Calculated properties

When diffusion of the B interstitial or interstitialcy along the Σ3 (111)[1-10] symmetric tilt grain boundary in diamond-cubic Si (q = 0 e) is calculated with PBEsol (remark: not checked against measurements; a filled level lies in the conduction band, so the defect's own charge may not be the cell's), the segregation energy relative to the same defect in bulk Si (negative = favorable) is -0.24 eV.